We ran DFT (r2SCAN) on Li6Br5Cl (space group C2/m) and found that its average QTAIM atomic volume of Li is 3.9 Å3, its average QTAIM atomic volume of Br is 36.7 Å3 and its average QTAIM atomic volume of Cl is 32.5 Å3. When Al2CrS4 (aluminum chromium sulfide) (space group P-1) is calculated with DFT (r2SCAN), the average QTAIM atomic volume of Al is 4.6 Å3, the average QTAIM atomic volume of Cr is 11.8 Å3 and the average QTAIM atomic volume of S is 25.8 Å3. We ran r2SCAN+U on Na3Ni2SnO6 (sodium nickel tin oxide) (space group P-1) and found that its average QTAIM atomic volume of Na is 7.6 Å3, its average QTAIM atomic volume of Ni is 8.6 Å3, its average QTAIM atomic volume of Sn is 10.0 Å3 and its average QTAIM atomic volume of O is 13.2 Å3. When Rb3CeBr6 (space group P21/c) is calculated with r2SCAN+U, the average QTAIM atomic volume of Rb is 30.3 Å3, the average QTAIM atomic volume of Ce is 21.0 Å3 and the average QTAIM atomic volume of Br is 46.7 Å3. We ran DFT (r2SCAN) on Pb2HoAl3O8 (lead holmium aluminum oxide) (space group Pn-3m) and found that its average QTAIM atomic volume of Pb is 24.8 Å3, its average QTAIM atomic volume of Ho is 13.5 Å3, its average QTAIM atomic volume of Al is 3.5 Å3 and its average QTAIM atomic volume of O is 17.0 Å3. When NdAg2Ge2 (neodymium silver germanide) (space group I4/mmm) is calculated with DFT (r2SCAN), the average QTAIM atomic volume of Nd is 21.1 Å3, the average QTAIM atomic volume of Ag is 19.5 Å3 and the average QTAIM atomic volume of Ge is 20.7 Å3. We ran DFT (r2SCAN) on the Ba-Mg-Zn compound BaMg3Zn (space group P2_1/m) and found that its average QTAIM atomic volume of Ba is 31.3 Å3, its average QTAIM atomic volume of Mg is 21.7 Å3 and its average QTAIM atomic volume of Zn is 44.8 Å3. When Gd2RuB6 (gadolinium ruthenium boride) (space group Pbam) is calculated with DFT (r2SCAN), the average QTAIM atomic volume of Gd is 14.2 Å3, the average QTAIM atomic volume of Ru is 14.8 Å3 and the average QTAIM atomic volume of B is 9.2 Å3. When the Ta-Fe-In compound Ta3Fe8In (space group P3m1) is calculated with DFT (r2SCAN), the average QTAIM atomic volume of Ta is 15.3 Å3, the average QTAIM atomic volume of Fe is 12.6 Å3 and the average QTAIM atomic volume of In is 16.6 Å3. We ran DFT (r2SCAN) on Y6Ni2Al (space group Immm) and found that its average QTAIM atomic volume of Y is 21.7 Å3, its average QTAIM atomic volume of Ni is 27.4 Å3 and its average QTAIM atomic volume of Al is 41.2 Å3. When Pt2RhSi (platinum rhodium silicide) (space group Fmmm) is calculated with DFT (r2SCAN), the average QTAIM atomic volume of Pt is 16.8 Å3, the average QTAIM atomic volume of Rh is 14.5 Å3 and the average QTAIM atomic volume of Si is 8.6 Å3. We ran DFT (r2SCAN) on the Ni-Cu compound Ni3Cu2 (space group R-3m) and found that its average QTAIM atomic volume of Ni is 10.9 Å3 and its average QTAIM atomic volume of Cu is 10.8 Å3. We ran DFT (r2SCAN) on the Ir-Pd-Al compound Ir3PdAl4 (space group P4/mmm) and found that its average QTAIM atomic volume of Ir is 23.9 Å3, its average QTAIM atomic volume of Pd is 19.0 Å3 and its average QTAIM atomic volume of Al is 4.5 Å3. We ran DFT (r2SCAN) on the Sc-Mg-Ga compound Sc5MgGa3 (space group P6_3/mcm) and found that its average QTAIM atomic volume of Sc is 13.4 Å3, its average QTAIM atomic volume of Mg is 8.5 Å3 and its average QTAIM atomic volume of Ga is 34.5 Å3. We ran DFT (r2SCAN) on Ti3Co2Pt (space group P4/mmm) and found that its average QTAIM atomic volume of Ti is 9.9 Å3, its average QTAIM atomic volume of Co is 16.9 Å3 and its average QTAIM atomic volume of Pt is 21.7 Å3. We ran r2SCAN+rVV10 on InAlSe3 (indium aluminum selenide) (space group P6_1) and found that its average QTAIM atomic volume of In is 19.1 Å3, its average QTAIM atomic volume of Al is 6.2 Å3 and its average QTAIM atomic volume of Se is 35.8 Å3. When Na2PbNp3S8 (sodium lead neptunium sulfide) (space group R3m) is calculated with r2SCAN+rVV10, the average QTAIM atomic volume of Na is 9.9 Å3, the average QTAIM atomic volume of Pb is 30.2 Å3, the average QTAIM atomic volume of Np is 19.5 Å3 and the average QTAIM atomic volume of S is 34.5 Å3. We ran DFT (r2SCAN) on Sm2MoO6 (samarium molybdenum oxide) (space group C2/c) and found that its average QTAIM atomic volume of Sm is 15.0 Å3, its average QTAIM atomic volume of Mo is 9.4 Å3 and its average QTAIM atomic volume of O is 13.7 Å3. We ran r2SCAN+U on Ba6Ni5O15 (space group R32) and found that its average QTAIM atomic volume of Ba is 22.6 Å3, its average QTAIM atomic volume of Ni is 7.6 Å3 and its average QTAIM atomic volume of O is 12.6 Å3. When Ba3GdInS6 (barium gadolinium indium sulfide) (space group R-3c) is calculated with r2SCAN+rVV10, the average QTAIM atomic volume of Ba is 26.3 Å3, the average QTAIM atomic volume of Gd is 17.6 Å3, the average QTAIM atomic volume of In is 14.5 Å3 and the average QTAIM atomic volume of S is 30.3 Å3. We ran DFT (r2SCAN) on Cu5Al2Si (copper aluminum silicide) (space group Pbam) and found that its average QTAIM atomic volume of Cu is 13.7 Å3, its average QTAIM atomic volume of Al is 6.8 Å3 and its average QTAIM atomic volume of Si is 16.5 Å3. When Y2ScInN (yttrium scandium indium nitride) (space group P4/mmm) is calculated with DFT (r2SCAN), the average QTAIM atomic volume of Y is 16.6 Å3, the average QTAIM atomic volume of Sc is 13.2 Å3, the average QTAIM atomic volume of In is 41.6 Å3 and the average QTAIM atomic volume of N is 15.8 Å3. We ran r2SCAN+rVV10 on TlSeS (space group C2) and found that its average QTAIM atomic volume of Tl is 29.2 Å3, its average QTAIM atomic volume of Se is 29.1 Å3 and its average QTAIM atomic volume of S is 22.2 Å3. When the Zr-Mo-Ru compound Zr6MoRu5 (space group Cmmm) is calculated with DFT (r2SCAN), the average QTAIM atomic volume of Zr is 13.3 Å3, the average QTAIM atomic volume of Mo is 20.6 Å3 and the average QTAIM atomic volume of Ru is 21.8 Å3. We ran DFT (r2SCAN) on the Sc-Mn-Pt compound ScMnPt2 (space group I4/mmm) and found that its average QTAIM atomic volume of Sc is 9.5 Å3, its average QTAIM atomic volume of Mn is 11.4 Å3 and its average QTAIM atomic volume of Pt is 21.8 Å3. When CaSb6S8I4 (space group P-1) is calculated with r2SCAN+rVV10, the average QTAIM atomic volume of Ca is 13.8 Å3, the average QTAIM atomic volume of Sb is 22.8 Å3, the average QTAIM atomic volume of S is 28.8 Å3 and the average QTAIM atomic volume of I is 44.9 Å3. We ran r2SCAN+U on CoAl3O6 (space group R3) and found that its average QTAIM atomic volume of Co is 7.2 Å3, its average QTAIM atomic volume of Al is 3.2 Å3 and its average QTAIM atomic volume of O is 11.4 Å3. When LaPtAlGe2 (space group I4mm) is calculated with DFT (r2SCAN), the average QTAIM atomic volume of La is 22.0 Å3, the average QTAIM atomic volume of Pt is 26.5 Å3, the average QTAIM atomic volume of Al is 9.7 Å3 and the average QTAIM atomic volume of Ge is 21.3 Å3. We ran DFT (r2SCAN) on the Sc-Pd-Al compound Sc2Pd2Al (space group Immm) and found that its average QTAIM atomic volume of Sc is 11.7 Å3, its average QTAIM atomic volume of Pd is 27.0 Å3 and its average QTAIM atomic volume of Al is 13.8 Å3. When the La-Ru-In compound La3Ru2In2 (space group Pnma) is calculated with DFT (r2SCAN), the average QTAIM atomic volume of La is 23.7 Å3, the average QTAIM atomic volume of Ru is 25.9 Å3 and the average QTAIM atomic volume of In is 25.6 Å3. When the Gd-Lu-Hg compound GdLuHg2 (space group P4/mmm) is calculated with DFT (r2SCAN), the average QTAIM atomic volume of Gd is 20.4 Å3, the average QTAIM atomic volume of Lu is 16.1 Å3 and the average QTAIM atomic volume of Hg is 31.4 Å3. We ran DFT (r2SCAN) on the Cs-In-Ga compound Cs3In5Ga4 (space group I-4m2) and found that its average QTAIM atomic volume of Cs is 37.4 Å3, its average QTAIM atomic volume of In is 30.5 Å3 and its average QTAIM atomic volume of Ga is 27.6 Å3.